formula, space group, functional, result
YScNi2B2C2, P4mm, r2SCAN, cell volume per atom 11.4 Å^3/atom
CsKCd2As2, P4mm, HSE06, calculated min. direct gap 0.93 eV; calculated Eg (with SOC) 0.74 eV